Si-Si bond-breaking attack of NH2O⁻(aq) on the SiH2(SiH3)-SiH3 cluster model of silicon, 3 further explicit waters, etchant at 1 mol/L, associative path
functional: ωB97M-V/C-PCM//B3LYP-D4
remark: this method missed its lab check; the change with temperature is unreliable
log10 of the reaction rate per bond in 1/s from the Eyring equation at 80 °C with 1 M etchant: 3.4

the aqueous oxidation of the Si-Si bond of SiH2(SiH3)-SiH3 (a cluster model of silicon) by H2O2 with F⁻, 3 further explicit waters, etchant at 1 mol/L, its parts already together, multistep oxidation
functional: ωB97M-V/C-PCM//B3LYP-D4
remark: this method missed its lab check; the change with temperature is unreliable
lg(k/s⁻¹) per bond from Eyring theory at 80 °C and c(preassociated etchant) = 1 mol/L: -3.0